rock-salt SrSe (space group Fm-3m), -2.4% biaxial strain in the (001) plane by DFT (r2SCAN) => ΔE vs. the undeformed cell 14.46 meV per atom, average of the two in-plane principal stresses (tension taken as positive) -3.232 GPa